First-principles data

monoclinic calcium arsenide (CaAs$_{3}$) (space group C2/m, monoclinic) was studied in GGA-PBEsol, where its formation energy equals -0.6 eV/atom.